First-principles data

* GaAs1−xSbx (x = 0.4375)/InxAl1−xP (x = 0.4375) heterostructure on a (001) GaAs substrate: HSE06+SOC CBM of the second layer relative to the first layer -0.101 eV, VBM of the first layer relative to the second layer 1.41 eV, calculated energy gap of the first layer 0.866 eV, calculated energy gap of the second layer 2.18 eV
* C3Ta2TiV2 (R-3m, No. 166): DFT (r2SCAN) cell volume per atom 11.8 Å^3/atom